Simulation summary

Ti2NbN3 in I4/mmm, +2.25% isotropic strain within the (001) plane | LAK | calculated energy gap: 0.00 eV